DFT results

* a-InGaZnO4 at a low density of 5.24 g/cm³, In atom (neighbours O at 2.05, 2.08, 2.14, 2.15 and 2.18 Å; nearest metal Zn at 3.03 Å; 5.15 Å from the defect) at an O vacancy holding one H (charge 0; as H on metal; the missing O was bonded to 1 Ga and 2 Zn; nearest metals Ga at 1.7 Å, Zn at 1.8 Å, Zn at 1.8 Å, In at 3.1 Å and Zn at 3.5 Å): LAK on r2SCAN geometries (remark: not checked against measurements; a learned potential made the glass; it may ionize in a larger cell; the isotropic part lacks core polarization; this form is never the stable one in HSE06) Fermi contact term for ¹¹⁵In 95.0 MHz, ¹¹⁵In A-tensor principal value (smallest by absolute value) 91.0 MHz, ¹¹⁵In HFCC (intermediate-magnitude principal component) 92.0 MHz, largest-magnitude eigenvalue of the In-115 hyperfine matrix 100 MHz